Simulation summary

Within r2SCAN, cubic SiC (3C, F-43m) with 3.12% of the carbon atoms replaced by sulfur (1.5×10²¹ cm⁻³) (periodically doped with neutral impurities, r2SCAN cell parameters from before doping, excluding SOC) (remark: not checked against measurements; the Fermi level is uncertain) is found to have a Fermi level above the conduction band edge of 0.808 eV.
Within r2SCAN, the F-43m phase of BAs with Te-for-As substitution at 3.12% of the As positions (doping level 1.1×10²¹ cm⁻³) (periodically doped with neutral impurities, r2SCAN cell parameters from before doping, excluding SOC) (remark: not checked against measurements) is found to have a Fermi level above the conduction band edge (undoped host with as many electrons in rigid bands) of 0.301 eV and a density of states at the Fermi level (undoped host with as many electrons in rigid bands) of 6.7e+21 per eV per cm³.
Within r2SCAN, Zn₂SnO₄ (P₄₁₂₂) with 1.56% of the O atoms replaced by H (7.7×10²⁰ cm⁻³) (periodic neutral doping, mixed 3 Zn / 1 Sn neighbour shell, cell fixed at the r2SCAN lattice of the undoped host, site symmetry 1, no SOC) (remark: not checked against measurements) is found to have a Fermi level above the conduction band edge (undoped host with as many electrons in jellium) of 0.969 eV.
Within r2SCAN, heavily Ta-doped In₂O₃ (Ia-3) with 1.56% substitution on the In sublattice (4.8×10²⁰ cm⁻³) (ordered neutral dopants, site CN = 6 (O neighbors), undoped-host lattice (r2SCAN), site sym. 2, w/o SOC) (remark: not checked against measurements; another form is close in energy, and other methods may prefer it) is found to have a Fermi level above the conduction band edge (undoped host with as many electrons in rigid bands) of 1.207 eV and a density of states at the Fermi level (undoped host with as many electrons in rigid bands) of 1.6e+21 per eV per cm³.
Within LAK on r2SCAN geometries, heavily Zr-doped In₂O₃ (Ia-3) with 1.56% substitution on the In sublattice (4.8×10²⁰ cm⁻³) (ordered neutral dopants, site CN = 6 (O neighbors), undoped-host lattice (r2SCAN), site sym. 2, w/o SOC) (remark: not checked against measurements; another form is close in energy, and other methods may prefer it) is found to have a Fermi level above the conduction band edge (undoped host with as many electrons in rigid bands) of 0.813 eV and a density of states at the Fermi level (undoped host with as many electrons in rigid bands) of 1.1e+21 per eV per cm³.
Within TASK on r2SCAN+rVV10 geometries, 2H-WSe₂ (P63/mmc) substitutionally doped with chlorine to 3.2×10²⁰ cm⁻³ (1% of the selenium sites) (periodically doped bulk layered solid, neutral dopants, cell held at the pristine r2SCAN+rVV10 size and shape, no spin-orbit interaction) (remark: not checked against measurements) is found to have a Fermi level above the conduction band edge (undoped host with as many electrons in jellium) of 0.094 eV.
Within TASK on r2SCAN geometries, ZnO (P63mc) with Sc on 1.39% of the Zn sites (5.9×10²⁰ cm⁻³) (periodic array of neutral dopants, at the undoped r2SCAN lattice, no spin-orbit coupling) (remark: not checked against measurements) is found to have a Fermi level above the conduction band edge (undoped host with as many electrons in jellium) of 0.793 eV.
BP (F-43m) with S on 1.56% of the P sites (6.7×10²⁰ cm⁻³) (periodic array of neutral dopants, at the undoped r2SCAN lattice, no spin-orbit coupling) was studied in r2SCAN (remark: not checked against measurements), where its Fermi level above the conduction band edge (undoped host with as many electrons in jellium) equals 0.193 eV.
F-43m ZnTe containing 2.8×10²⁰ cm⁻³ of Cl_Te defects (1.56% of Te sites) (periodically arranged neutral impurities, cell dimensions from r2SCAN+rVV10 for the undoped crystal, no spin-orbit interaction) was studied in TASK on r2SCAN geometries (remark: not checked against measurements), where its Fermi level above the conduction band edge (undoped host with as many electrons in rigid bands) equals 0.389 eV and its density of states at the Fermi level (undoped host with as many electrons in rigid bands) equals 2.8e+21 per eV per cm³.
Within LAK on r2SCAN geometries, bulk InN (P63mc) in which silicon occupies 6.25% of the indium positions (impurity density 2.0×10²¹ cm⁻³) (periodically doped with neutral impurities, r2SCAN cell parameters from before doping, excluding SOC) (remark: not checked against measurements) is found to have a Fermi level above the conduction band edge (undoped host with as many electrons in jellium) of 2.031 eV.
Within HSE06 on r2SCAN geometries, cubic ZnS (F-43m) doped with Cl on 6.25% of the S sites (1.6×10²¹ cm⁻³) (periodically doped with neutral impurities, r2SCAN cell parameters from before doping, excluding SOC) (remark: not checked against measurements; the sampled k-points may miss some valleys) is found to have a Fermi level above the conduction band edge of 1.222 eV.
Within LAK on r2SCAN geometries, MgZnO₂, Pmc2₁ phase, with 12.5% of Zn replaced by In (2.6 × 10^21 cm^-3) (chemically ordered alloy, periodic neutral impurities, r2SCAN lattice of the undoped host, spin-orbit coupling neglected) (remark: not checked against measurements) is found to have a Fermi level above the conduction band edge (undoped host with as many electrons in rigid bands) of 1.553 eV and a density of states at the Fermi level (undoped host with as many electrons in rigid bands) of 3.4e+21 per eV per cm³.